formula; space group; case; functional; remark; result
In-Zn-O in the amorphous phase (In:Zn at. ratio 1:1); -; "In atom (bonded to 5 O; 2.07 Å from the defect) at an O vacancy (charge +2; the missing O was bonded to 4 In; nearest metals In at 2.1 Å, In at 2.3 Å, In at 2.6 Å, In at 2.7 Å and Zn at 3.0 Å)"; r2SCAN meta-GGA; "such values missed their lab check, which had only other elements; a learned potential made the glass; includes a lasting rearrangement of the glass"; "¹¹⁵In quadrupolar coupling constant C_Q -297 MHz; EFG tensor asymmetry 0.66"
diamond cubic Si; Fd-3m; As on Si's site next to interstitial C, charge 0, spin 1/2, about Cs symmetry, nucleus: As with 1 C at 1.90 Å and 2 Si at 2.34 Å, part of the defect, 1.9 Å from the atom with the most spin; r2SCAN on HSE06 geometries; "sensitive to the k-mesh; the isotropic part lacks core polarization; in a test radical the isotropic part was over 25% off the all-electron value"; "isotropic part of the ⁷⁵As hyperfine interaction -0.49 MHz; axial hyperfine interaction parameter b for ⁷⁵As (where A∥ = a + 2b) -4.99 MHz"
cubic magnesia (2 1 0) surface; Fm-3m, No. 225; 15.9 Å slab, cut between atomic planes 0.94 Å apart, with Mg and O outermost on both sides, reconstructed in a cell of 4.20 × 9.38 Å, for the O atom 1.80 Å below the outermost atom; r2SCAN meta-GGA; -; "net Bader charge -1.66 e; minimum O-Mg distance 1.987 Å"
clean Mo(110) surface; -; 1,3-dimethylimidazol-2-ylidene adsorbed, supercell area 1.12 nm², p_gas = 10 Pa; transition-state theory on r2SCAN+rVV10; -; log10 of the equilibrium fractional coverage by the intact molecule at 250 °C, ignoring reactions 0.0
amorphous InGaZnO4 of low density (4.75 g/cm³); -; "O atom (bonded to 1 In, 1 Ga and 1 Zn; 2.90 Å from the defect) at an O vacancy holding one H (charge +1; as H on metal; the missing O was bonded to 2 In and 1 Ga; nearest metals Ga at 1.7 Å, In at 2.1 Å, Zn at 3.3 Å, In at 3.4 Å and In at 3.6 Å)"; r2SCAN meta-GGA; "such values missed their lab check; a learned potential made the glass; includes a lasting rearrangement of the glass"; "¹⁷O quadrupolar coupling constant C_Q 5.40 MHz; EFG tensor asymmetry 0.50"
contact between (111)-oriented fcc Ir and (110)-oriented Os2Al3-type Ru2Al3; -; stack order bottom → top, 15:3 coincidence-lattice match, strained by at most 2.1%, twist angle 25° between consecutive crystals' close-packed rows; LAK + Landauer transport; "the same calculation in r2SCAN missed its lab check on sharp joins of pure metals; an idealized interface"; "AR 2.28 fΩ m²; mean reflection coefficient for electrons arriving from the bottom Ir layer 84.9 %; mean backscattering probability for electrons from the upper Ru2Al3 44.5 %; Landauer conductance divided by cross-sectional area 0.2833 ×10¹⁵ S/m²"
the gas-phase reaction Al(N(CH3)2)2(dmap) → Al(N(CH3)2)(dmap) + N(CH3)2; -; dmap: 1-dimethylamino-2-propoxide; CCSD(T)//PBE0-D3(BJ); not checked against measurements; enthalpy change for the reaction at 298 K 399.3 kJ/mol
SiI adsorbed on Ru/Si-terminated CsCl-type RuSi(110); -; -; RPBE//rev-vdW-DF2; the same calculation in rev-vdW-DF2 missed its lab check; ΔE_form with SiH4, HI and H2 gases as the energy reference -1.09 eV
trigonal divanadium nitride; P-31m, No. 162; copper incorporated on the nitrogen sublattice (Cu_N), lowest of the nonequivalent sites, elemental-reference or zero-vacancy-energy bounds for the rich limits, equilibrium with other compounds disregarded; RPBE on r2SCAN geometries; not checked against measurements; "E_sol(Cu), V-rich, μ_Cu = E_bulk(Cu) 3.54 eV; E_sol(Cu), N-rich, μ_Cu = E_bulk(Cu) 6.08 eV"
O vacancy close to the o-Hf0.5Zr0.5O2(100)/a-SiO2 heterointerface; -; 1.8 Å into the orthorhombic Hf0.5Zr0.5O2 from interface 1, total charge +1, reaction: H in the O vacancy → the vacancy + H on a nearby anion; r2SCAN + harmonic transition-state theory; "one path at one site in one model; only H's modes are counted; no tunnelling; not checked against measurements"; "forward-rate isotope ratio, H over D, at T = 125 °C 1.2; forward-rate isotope ratio, H over D, at T = 400 °C 1.3; k_H/k_D for the reverse reaction at 125 °C 3.6; k_H/k_D for the reverse reaction at 400 °C 2.4"
the gas-phase ion-pair formation e⁻ + BMe2 → BMe⁺ + CH3⁻ + e⁻; -; -; PBE0-D3(BJ)//ωB97X-D3(BJ); not checked against measurements; E_th (thermochemical, 0 K) 12.05 eV
atomic N adlayer on Si-terminated C54-TiSi2(111); -; 1.36 nm² surface supercell; rev-vdW-DF2; -; "work function at a coverage of 0.7 per nm² 4.67 eV; mean atoms-in-molecules (Bader) net charge per adsorbate at 0.7 per square nanometre -2.08 e; work function at a coverage of 2.2 per nm² 4.65 eV; mean atoms-in-molecules (Bader) net charge per adsorbate at 2.2 per square nanometre -2.09 e; work function at a coverage of 4.4 per nm² 4.62 eV; mean atoms-in-molecules (Bader) net charge per adsorbate at 4.4 per square nanometre -2.09 e"